Calculated properties

Ca2Ni2In in C2/c / r2SCAN / degree of current spin polarization (negative when minority-spin dominated): 0.00 % / smallest principal value of the plasma frequency tensor: 2.35 eV / largest principal plasma frequency: 3.36 eV / resistivity–MFP product: 23.9 10⁻¹⁶ Ω m² / (ρλ)_min (best transport axis): 18.6 10⁻¹⁶ Ω m² / ρλ figure of merit along the least favorable axis: 30.8 10⁻¹⁶ Ω m²
KMgBO3(110) surface in P2_13 / r2SCAN / VBM depth below vacuum: 4.4 eV
YTi2Al4 in I4/mmm / r2SCAN / calculated density: 3.77 g/cc / energy relative to the most stable decomposition products: 26 meV per atom / cohesion energy: 4.46 eV/atom / Fermi-level density of states: 0.61 per eV per atom
orthorhombic calcium hafnate(100) surface in Pnma / r²SCAN+rVV10 / surface energy γ: 1.7 J/m²
Sc3MgAu4(01-15) surface in R-3m / r²SCAN+rVV10 / electron work function: 3.5 eV
PbHfS3 in Pnma / HSE06+D3 / calculated lowest direct bandgap: 1.82 eV / calculated density: 7.15 g/cc / energy relative to the most stable decomposition products: -23 meV per atom; vs experiment: density = 6.84 g/cm³ (orthorhombic, X-ray density)
Li8CoO6 in P6_3cm / r²SCAN+U / largest d33 over all crystal orientations: 0.597 pC/N / e33,max: 0.11 C/m2 / maximum effective transverse piezoelectric coefficient e31,f: 0.12 C/m2 / hydrostatic piezoelectric coefficient dh: 1.5 pC/N / minimum principal piezoelectric strain coefficient for a field along the polar axis: 0.1 pC/N / highest piezoelectric charge constant in shear: 0.8 pC/N
Hf3B4 in Immm / r2SCAN / calculated E_gap: 0.0 eV
ordered NiGe0.5Si0.5 in P2_1/m / r2SCAN / ratio of the two largest principal plasma energies (smaller/larger): 0.98 / solar-weighted absorptance of a planar surface: 45 % / visible light transmittance of a film 10 nm thick: 21 % / plasmonic quality factor −ε1/ε2 at 633 nm: 0.00 / 633 nm reflectivity: 54 % / reflectance difference between polarizations at 633 nm: 7 points
SrZrP2 in R-3m / r2SCAN / rigidity modulus: 55 GPa / E: 134 GPa
CdZn4Se4S in R3m / r²SCAN+rVV10 / magnetic moment: 0.0 μB/atom
K3LiP2O7 in C222_1 / r²SCAN+rVV10 / rigidity modulus: 27 GPa / E: 67 GPa
Ag2GaBO4 in Pc / r²SCAN+rVV10 / formation energy: -1.5 eV/atom
In5GeSb3Te in P1 / HSE06 / calculated lowest direct bandgap: 0.39 eV
ScIrSi in Pnma / r²SCAN+rVV10 / ratio of the two largest principal plasma energies (smaller/larger): 1 / solar-weighted absorptance of a planar surface: 53 % / visible light transmittance of a film 10 nm thick: 25 % / plasmonic quality factor −ε1/ε2 at 633 nm: 0.00 / 633 nm reflectivity: 45 % / reflectance difference between polarizations at 633 nm: 5 points
Ti2TaGe2 in P4/mbm / Eliashberg theory (on r²SCAN's linear response, with PBEsol's spin-orbit correction) / r2SCAN electronic specific heat coefficient γ, including any spin-orbit correction: 6.18 mJ/(mol K²) / anisotropic Eliashberg Tc (r2SCAN, with any spin-orbit correction): 0.0 K / r2SCAN electron-phonon coupling constant λ including any spin-orbit correction: 0.24 / Tc (iso. Eliashberg, r2SCAN, incl. any SOC correction): 0.0 K / twice the first moment of the Eliashberg function α²F(ω): 151 meV² / Allen-Dynes logarithmic average frequency ωln (r2SCAN, any SOC correction included): 20.8 meV
Gd2Ti2O5Te2 in I4/mmm, (001) surface / r2SCAN / electron work function: 5.6 eV
AlSe in P63/mmc / r²SCAN+rVV10 / BTE-calculated LTC along the a axis at 300 K using r2SCAN: 35.19 W/m-K / b-axis κl at T = 300 K obtained by solving the BTE with the r²SCAN functional: 35.19 W/m-K / κph ∥ c (300 K, BTE, r2SCAN): 1.99 W/m-K / phonon MFP at 50% of cumulative κL at 300 K from the Boltzmann transport equation with r2SCAN: 100.0 nm / isotopically pure average lattice thermal conductivity at 300 K (r2SCAN, BTE): 27.60 W/m-K / fractional four-phonon contribution to the inverse lifetime of heat-carrying phonons at 300 K from Boltzmann transport theory at the r2SCAN level: 11.0 %
Bi2Si3O9 in P6_3/m / DD-RSH-CAM with spin-orbit coupling / calculated E_gap: 6.4 eV
BaPo in Fm-3m / Meep, on r²SCAN with the gap of HSE06 / ER of the wire-grid polarizer (WGP) at 365 nm: 13.4 dB / transmission of the wire grid at 365 nm: 76 %
La3RhSn in Pnma / r2SCAN / rigidity modulus: 19 GPa / E: 50 GPa
benitoite-type BaSi4O9 / HSE06 / magnetic moment: 0.0 μB/atom
Nb8In in I4/mmm / anisotropic Eliashberg theory in r²SCAN / anisotropic Eliashberg Tc (r2SCAN, with any spin-orbit correction): 9.7 K
magnesium scandium selenide spinel / Meep, on r²SCAN with the gap of HSE06 / efficiency of one zone of a flat lens at a wavelength of 532 nm: 65.1 %
Ca2YNbO6 in P2_1/c / evGW0 from r²SCAN / Eg^dir (evGW₀): 6.02 eV
AlGeSe in R-3m / HSE06 / calculated lowest direct bandgap: 1.41 eV
Sc5O5N in C2/m / r²SCAN, with independent particles / 193 nm k value of the film: 0.71 / index of refraction of the film at 193 nm: 2.56
ZnSiAsP in Cc, temperature: 300 / r2SCAN / κph ∥ c (300 K, BTE, r2SCAN): 24.19 W/m-K
PdSn4 in Ccce / the bands' velocities (r²SCAN, with PBEsol's spin-orbit correction) / plasma energy ħω_p (r2SCAN): 4.31 eV
Mn2FeTaO6 in R3 / Boltzmann equation in r²SCAN / coherence fraction κC/(κP + κC) at 300 K from r2SCAN BTE calculations: 10.26 % / mean phonon Γ/ω (r2SCAN, 300 K): 3.2 %
V12CrSi3 in Pmmm / r2SCAN (remark: the magnetic order is undecided) / magnetic moment: 0.1 μB/atom
Zr2Ti2N3 in C2/m / r2SCAN / hyperbolic window width ΔE: 0.00 eV / C*: 2 / CIELAB L*: 77.9 / redness (a*): -2 / b*: -1 / minimum ħω_p over polarizations: 3.31 eV